{"formula": "cubic TaRuAs", "sg": "F-43m", "xc": "DFT (PBEsol)", "static k value": 31}
{"formula": "PdGa2Se4", "sg": "I4/m", "xc": "r²SCAN+rVV10", "static k value": 11}
{"formula": "K2CN2", "sg": "C2/m", "xc": "r2SCAN meta-GGA", "static k value": 6}
{"formula": "rhombohedral Rb2Sr(CO3)2", "sg": "R-3m", "xc": "r2SCAN meta-GGA", "static k value": 6}
{"formula": "cubic FeSeS", "sg": "P213", "xc": "r2SCAN meta-GGA", "static k value": 20}
{"formula": "monoclinic NaGeTaO5", "sg": "C2/c", "xc": "r²SCAN+rVV10", "static k value": 34}
{"formula": "orthorhombic K2PtS2", "sg": "Immm", "xc": "r²SCAN+rVV10", "static k value": 8}
{"formula": "monoclinic LiSiF5", "sg": "C2/c", "xc": "r²SCAN+rVV10", "static k value": 7}
{"formula": "trigonal Cs2CeF6", "sg": "P-3m1", "xc": "r2SCAN meta-GGA", "static k value": 8}
{"formula": "rhombohedral LiBaIrH6", "sg": "R3m", "xc": "r2SCAN meta-GGA", "static k value": 12}
{"formula": "orthorhombic RbAgHgS2", "sg": "Cmme", "xc": "r²SCAN+rVV10", "static k value": 14}
{"formula": "zabuyelite (Li2CO3)", "sg": "C2/c", "xc": "r2SCAN meta-GGA", "static k value": 5, "expt.": "static permittivity 4.9 (291 K, at 0.2 MHz)"}
{"formula": "orthorhombic K3NbO4", "sg": "Pmn21", "xc": "r2SCAN meta-GGA", "static k value": 5}
{"formula": "LiH2PO4", "sg": "Pna21", "xc": "r2SCAN meta-GGA", "static k value": 5}
{"formula": "tetragonal Cs2K8U5O20", "sg": "I4/mmm", "xc": "r²SCAN+rVV10", "static k value": 11}
{"formula": "tetragonal Cs3BiBr6", "sg": "P42/m", "xc": "r2SCAN meta-GGA", "static k value": 9}